Task: estimate the harmonic transition-state theory on RPBE//rev-vdW-DF2 result for the reaction SiBr3Cl* → SiBr3* + Cl* on Si-terminated C54-TiSi2(111) (remark: the reactant is unbound in this method, so this means little).
Answer: decadic logarithm of the forward rate coefficient in s⁻¹ at 200 °C 4.1, decadic logarithm of the forward rate coefficient in s⁻¹ at 300 °C 5.5 and decadic logarithm of the forward rate coefficient in s⁻¹ at 400 °C 6.6

Q: What does harmonic transition-state theory on optB88-vdW//rev-vdW-DF2 give for the surface reaction Co(CH₃CH(CH₂)NC(CH₃)NCH(CH₃)CH₃)_ads → Co_ads + CH₃CH(CH₂)NC(CH₃)NCH(CH₃)CH₃_ads on Co/Si-terminated CoSi(100) (remark: the same calculation in rev-vdW-DF2 missed its lab check on barriers; DFT didn't follow the whole path)?
A: The decadic logarithm of the forward rate coefficient in s⁻¹ at 200 °C is 1.7, the decadic logarithm of the forward rate coefficient in s⁻¹ at 300 °C is 3.5, the decadic logarithm of the forward rate coefficient in s⁻¹ at 400 °C is 4.9 and the log10 of the reverse reaction rate per site in s⁻¹ at unit coverages and 300 °C is 6.4.

Task: estimate the harmonic transition-state theory on rev-vdW-DF2 result for the reaction Ru(dmbd)(CO)3* → Ru(CH3C(CH)C(CH2)CH3)(CO)3* + H* on Ru/Si-terminated CsCl-type RuSi(110) (dmbd: 2,3-dimethylbutadiene) (remark: this method missed its lab check on barriers; the barrier may be too low, as DFT didn't follow the whole path).
Answer: decadic logarithm of the forward rate coefficient in s⁻¹ at 200 °C 3.4, decadic logarithm of the forward rate coefficient in s⁻¹ at 300 °C 5.1, decadic logarithm of the forward rate coefficient in s⁻¹ at 400 °C 6.3, log10 of the reverse reaction rate per site in s⁻¹ at unit coverages and 300 °C -3.2 and log10 of the reactive sticking coefficient at 300 °C -5.7

Q: What does harmonic transition-state theory on RPBE//rev-vdW-DF2 give for the surface reaction Al(CH₃)(ads) + H(ads) → Al(ads) + CH₄(ads) on Al/Ni-terminated NiAl(110)?
A: The 200 °C forward rate constant per site at unit coverages, log10(k/s⁻¹) is -7.7, the 300 °C forward rate constant per site at unit coverages, log10(k/s⁻¹) is -4.1, the 400 °C forward rate constant per site at unit coverages, log10(k/s⁻¹) is -1.6 and the log10 of the reverse reaction rate per site in s⁻¹ at unit coverages and 300 °C is 0.3.

Q: What does harmonic transition-state theory on optB88-vdW//rev-vdW-DF2 give for the C₂H₂ + O → CHC + OH reaction with all species adsorbed on Ru(0001) (remark: the same calculation in rev-vdW-DF2 missed its lab check on barriers)?
A: The 200 °C forward rate constant per site at unit coverages, log10(k/s⁻¹) is -5.2, the 300 °C forward rate constant per site at unit coverages, log10(k/s⁻¹) is -1.9, the 400 °C forward rate constant per site at unit coverages, log10(k/s⁻¹) is 0.4 and the log10 of the reverse reaction rate per site in s⁻¹ at unit coverages and 300 °C is 3.4.

Q: What does harmonic transition-state theory on optB88-vdW//rev-vdW-DF2 give for the elementary step N₂H₄* → NH₂NH* + H* on Mo(110) precovered with 1.7 cyclopentadienyl groups per nm² (surface cell area 1.75 nm²) (remark: the same calculation in rev-vdW-DF2 missed its lab check on clean surfaces' barriers)?
A: The decadic logarithm of the forward rate coefficient in s⁻¹ at 200 °C is 9.0, the decadic logarithm of the forward rate coefficient in s⁻¹ at 300 °C is 9.7, the decadic logarithm of the forward rate coefficient in s⁻¹ at 400 °C is 10.1 and the log10 of the reverse reaction rate per site in s⁻¹ at unit coverages and 300 °C is -2.3.

Task: estimate the harmonic transition-state theory on r²SCAN+rVV10//rev-vdW-DF2 result for the loss of one H atom from adsorbed CH₃O to the N/Ti-terminated TiN(100) surface, leaving HCHO* and H* (remark: the same calculation in rev-vdW-DF2 missed its lab check on barriers).
Answer: decadic logarithm of the forward rate coefficient in s⁻¹ at 200 °C -5.7, decadic logarithm of the forward rate coefficient in s⁻¹ at 300 °C -2.8, decadic logarithm of the forward rate coefficient in s⁻¹ at 400 °C -0.7 and log10 of the reverse reaction rate per site in s⁻¹ at unit coverages and 300 °C 7.1

Q: What does harmonic transition-state theory on r²SCAN+rVV10//rev-vdW-DF2 give for the decomposition of surface-bound CH₃C(CH)NC(CH₃)(O)NC(CH₂)CH₂ to surface-bound CH₃C(CH)NC(CH₃)NC(CH₂)CH₂ and oxygen adatom on Cu(111) (remark: the same calculation in rev-vdW-DF2 missed its lab check on barriers)?
A: The decadic logarithm of the forward rate coefficient in s⁻¹ at 200 °C is 9.3, the decadic logarithm of the forward rate coefficient in s⁻¹ at 300 °C is 10.0, the decadic logarithm of the forward rate coefficient in s⁻¹ at 400 °C is 10.5 and the log10 of the reverse reaction rate per site in s⁻¹ at unit coverages and 300 °C is 3.8.

Task: estimate the harmonic transition-state theory on RPBE//rev-vdW-DF2 result for the Ir(CH₂CHCH₂)₂ + H → Ir(CH₂CHCH₂) + CH₃CHCH₂ reaction with all species adsorbed on Ir(111) (remark: the barrier may be far too high, as the path may not begin at the reactant's lowest pose).
Answer: 200 °C forward rate constant per site at unit coverages, log10(k/s⁻¹) 1.7, 300 °C forward rate constant per site at unit coverages, log10(k/s⁻¹) 3.7, 400 °C forward rate constant per site at unit coverages, log10(k/s⁻¹) 5.1 and log10 of the reverse reaction rate per site in s⁻¹ at unit coverages and 300 °C 1.0

Task: estimate the harmonic transition-state theory on r²SCAN+rVV10//rev-vdW-DF2 result for the reaction Mo((CH3)3CNH)((CH3)3CN)(NH3)* → Mo((CH3)3CNH)((CH3)3CN)(NH2)* + H* on Mo/N-terminated β-Mo2N(001) (remark: the same calculation in rev-vdW-DF2 missed its lab check on barriers; the program warned about an electronic state; the barrier may be too low, as DFT didn't follow the whole path).
Answer: decadic logarithm of the forward rate coefficient in s⁻¹ at 200 °C 5.3, decadic logarithm of the forward rate coefficient in s⁻¹ at 300 °C 6.5, decadic logarithm of the forward rate coefficient in s⁻¹ at 400 °C 7.4 and log10 of the reverse reaction rate per site in s⁻¹ at unit coverages and 300 °C -0.1

Q: What does harmonic transition-state theory on optB88-vdW//rev-vdW-DF2 give for Al(CH₃O)(CH₃)(a) → Al(CH₃O)(a) + CH₃(a) at the Al-terminated Al₃Ta(110) surface (remark: the same calculation in rev-vdW-DF2 missed its lab check on barriers)?
A: The decadic logarithm of the forward rate coefficient in s⁻¹ at 200 °C is 1.2, the decadic logarithm of the forward rate coefficient in s⁻¹ at 300 °C is 3.1, the decadic logarithm of the forward rate coefficient in s⁻¹ at 400 °C is 4.4 and the log10 of the reverse reaction rate per site in s⁻¹ at unit coverages and 300 °C is 10.8.

Q: What does harmonic transition-state theory on r²SCAN+rVV10//rev-vdW-DF2 give for the surface reaction BBB* → B2* + B* on the Si-terminated PtSi(011) surface (axes b < a < c) (remark: the same calculation in rev-vdW-DF2 missed its lab check on barriers; the surface itself rearranges)?
A: The decadic logarithm of the forward rate coefficient in s⁻¹ at 200 °C is 1.6, the decadic logarithm of the forward rate coefficient in s⁻¹ at 300 °C is 3.6 and the decadic logarithm of the forward rate coefficient in s⁻¹ at 400 °C is 5.0.

Q: What does harmonic transition-state theory on RPBE//rev-vdW-DF2 give for the reaction CHNH(a) → HCN(a) + H(a) on δ-Ni₂Si(100), Ni termination, b < a < c axis convention?
A: The decadic logarithm of the forward rate coefficient in s⁻¹ at 200 °C is 0.2, the decadic logarithm of the forward rate coefficient in s⁻¹ at 300 °C is 2.6, the decadic logarithm of the forward rate coefficient in s⁻¹ at 400 °C is 4.3 and the log10 of the reverse reaction rate per site in s⁻¹ at unit coverages and 300 °C is 4.5.

Task: estimate the harmonic transition-state theory on rev-vdW-DF2 result for cleavage of hydrogen from surface-bound CH₃C(CH₂)CH₃, with CH₃C(CH₂)CH₂ and H both staying adsorbed, on Mo₃Si(110) terminated by silicon (remark: this method missed its lab check on barriers).
Answer: decadic logarithm of the forward rate coefficient in s⁻¹ at 200 °C 7.8, decadic logarithm of the forward rate coefficient in s⁻¹ at 300 °C 8.5, decadic logarithm of the forward rate coefficient in s⁻¹ at 400 °C 9.0, log10 of the reverse reaction rate per site in s⁻¹ at unit coverages and 300 °C 9.1 and log10 of the reactive sticking coefficient at 300 °C -2.9

Task: estimate the harmonic transition-state theory on r²SCAN+rVV10//rev-vdW-DF2 result for the reaction Rh(acac)(CO)2* → Rh(acac)(CO)* + CO* on Rh(111) precovered with 1.3 acac per nm² (1.57 nm² cell, acac: acetylacetonate) (remark: the same calculation in rev-vdW-DF2 missed its lab check on clean surfaces' barriers; the slab's lower magnetic state isn't used; may be too fast, as any rise to the separated fragments isn't counted).
Answer: decadic logarithm of the forward rate coefficient in s⁻¹ at 200 °C 8.0, decadic logarithm of the forward rate coefficient in s⁻¹ at 300 °C 9.0, decadic logarithm of the forward rate coefficient in s⁻¹ at 400 °C 9.7 and log10 γ (reaction probability per gas-phase collision with the surface, no blocking by the layer, 300 °C) 0.0

Task: estimate the harmonic transition-state theory on rev-vdW-DF2 result for the elementary step Ta(NH₃)Cl₄(ad) → TaCl₄(ad) + NH₃(ad) on ε-TaN(10-11) terminated by N atoms (remark: this method missed its lab check on barriers).
Answer: decadic logarithm of the forward rate coefficient in s⁻¹ at 200 °C 2.9, decadic logarithm of the forward rate coefficient in s⁻¹ at 300 °C 4.7, decadic logarithm of the forward rate coefficient in s⁻¹ at 400 °C 6.1 and log10 of the reverse reaction rate per site in s⁻¹ at unit coverages and 300 °C -3.5